{"formula": "monoclinic SnGa2O3", "sg": "P2_1/m", "xc": "r2SCAN+rVV10", "density ρ [g cm⁻³]": 5.81, "energy relative to competing phases [meV per atom]": 303, "cohesive energy Ec [eV atom⁻¹]": 4.50}
{"formula": "monoclinic WRhYO6", "sg": "P2_1/c", "xc": "r2SCAN+rVV10", "V/N [Å^3/atom]": 12}
{"formula": "rhombohedral MgTe", "sg": "R-3m", "xc": "an optimally tuned hybrid (PBE-based)", "tuned short-range exact-exchange mixing parameter [%]": 46.8, "position variance ⟨r²⟩ − ⟨r⟩² of the tuning Wannier function [Å²]": 2.90}
{"formula": "orthorhombic Al2Mn3B3", "sg": "Cmcm", "case": "u: 6.9, double counting: fixed, bands: pbesol, kelvin: 600", "xc": "PBEsol+DMFT at 600 K with U = 6.9 eV and a fixed double counting, paramagnetic", "DMFT gap in the paramagnetic phase [eV]": 0.0, "DMFT quasiparticle mass enhancement m*/mb": 2.34, "DMFT electronic specific heat coefficient per formula unit [mJ/(mol K²)]": 57.3, "largest long-lived local moment along one axis in paramagnetic DMFT [μB]": 0.96, "largest single-axis instantaneous local moment from dynamical mean-field theory [μB]": 2.10}
{"formula": "ZrNb2Fe4Si", "sg": "R3m", "xc": "GGA-PBEsol", "G [GPa]": 92, "E-modulus [GPa]": 240}
{"formula": "tetragonal Zr4C3", "sg": "I4_1/acd", "xc": "r²SCAN", "total magnetic moment per atom [μB per atom]": 0.0}
{"formula": "orthorhombic Fe2BaN2", "sg": "Ibam", "case": "(0 0 1) face", "xc": "r²SCAN", "IP [eV]": 1.1}
{"formula": "orthorhombic RuTi2Si", "sg": "Cmc2_1", "xc": "r²SCAN", "total magnetic moment per atom [μB per atom]": 0.0}
{"formula": "orthorhombic WIn2N4", "sg": "Cmcm", "xc": "r²SCAN", "total magnetic moment per atom [μB per atom]": 0.0}
{"formula": "VSi19CN29H10", "sg": "P1", "xc": "r²SCAN", "energy relative to competing phases [meV per atom]": 76}
{"formula": "γ-InSe", "sg": "R3m", "xc": "evGW0", "calculated band gap Eg [eV]": 1.5, "expt.": "band gap = 1.25 eV (γ, single crystal, 298 K, PL peak energy, exfoliated multilayer flake about 20 nm thick, photoluminescence)"}
{"formula": "rhombohedral Mn4TaZr", "sg": "R3m", "xc": "r²SCAN", "density ρ [g cm⁻³]": 8.84, "cohesive energy Ec [eV atom⁻¹]": 4.49, "density of states at the Fermi level [per eV per atom]": 0.631}
{"formula": "orthorhombic MoBa2N2", "sg": "Pnma", "xc": "r²SCAN", "total magnetic moment per atom [μB per atom]": 0.0}
{"formula": "tetragonal GaIr2Mn7", "sg": "I4_1/amd", "xc": "r²SCAN", "V/N [Å^3/atom]": 14}
{"formula": "Sr3Al2P4", "sg": "C2/c", "xc": "HSE", "calculated band gap Eg [eV]": 2.0}
{"formula": "trigonal Fe2CrV3", "sg": "P-3m1", "xc": "r²SCAN", "V/N [Å^3/atom]": 13}
{"formula": "monoclinic Ti4CN", "sg": "P2_1/c", "xc": "r²SCAN", "calculated band gap Eg [eV]": 0.0}
{"formula": "rhombohedral Bi2Sn3", "sg": "R-3m", "xc": "r2SCAN+rVV10", "density ρ [g cm⁻³]": 7.12, "energy relative to competing phases [meV per atom]": 42, "cohesive energy Ec [eV atom⁻¹]": 3.06, "density of states at the Fermi level [per eV per atom]": 0.08}
{"formula": "ZrTaV2Se6", "sg": "P21", "xc": "r2SCAN+rVV10", "remark": "the magnetic order is undecided", "total magnetic moment per atom [μB per atom]": 0.3}
{"formula": "orthorhombic SnCaSr", "sg": "Pnma", "xc": "the RPA on the bulk modulus (on r2SCAN's orbitals)", "RPA bulk modulus [GPa]": 34}
{"formula": "rhombohedral ZrNiN2", "sg": "R-3m", "xc": "r²SCAN", "enthalpy of formation [eV atom⁻¹]": -0.9}
{"formula": "orthorhombic TiLi6Si", "sg": "Pmn2_1", "xc": "r²SCAN", "remark": "the magnetic order is undecided", "total magnetic moment per atom [μB per atom]": 0.0}
{"formula": "monoclinic Ga6Rh4FeLi", "sg": "C2/m", "xc": "r²SCAN", "density ρ [g cm⁻³]": 9.20, "energy relative to competing phases [meV per atom]": 53, "cohesive energy Ec [eV atom⁻¹]": 4.29, "density of states at the Fermi level [per eV per atom]": 0.25}
{"formula": "monoclinic MoCrSc2N5", "sg": "P2/m", "xc": "r²SCAN", "V/N [Å^3/atom]": 10}
{"formula": "rhombohedral MoNbC2", "sg": "R-3m", "xc": "r²SCAN", "G [GPa]": 178, "E-modulus [GPa]": 453}
{"formula": "V5Au2Ge", "sg": "I4/mcm", "xc": "r²SCAN", "largest local moment [μB]": 1.82, "volume magnetization μ0M [T]": 0.00, "magnitude of the spin polarization at the Fermi level [%]": 0.00}
{"formula": "Ba3Sr6La6Al6Re4O35", "sg": "Immm", "xc": "r²SCAN", "density ρ [g cm⁻³]": 7.01, "energy relative to competing phases [meV per atom]": 52, "cohesive energy Ec [eV atom⁻¹]": 6.25}
{"formula": "MoAu5P4", "sg": "Cmc21", "xc": "r2SCAN+rVV10", "enthalpy of formation [eV atom⁻¹]": -0.1}
{"formula": "trigonal BiLiSe2", "sg": "P3m1", "xc": "AFQMC on cohesion (against r2SCAN+rVV10)", "AFQMC correction to E_coh [eV atom⁻¹]": -0.02}
{"formula": "ZnMoN2", "sg": "P63mc", "xc": "r²SCAN", "enthalpy of formation [eV atom⁻¹]": -0.4}
{"formula": "monoclinic ZrRhMnO5", "sg": "P2_1/c", "xc": "r2SCAN+U", "V/N [Å^3/atom]": 11}
{"formula": "orthorhombic IrSr3O5", "sg": "Pnnm", "xc": "r²SCAN", "total magnetic moment per atom [μB per atom]": 0.0}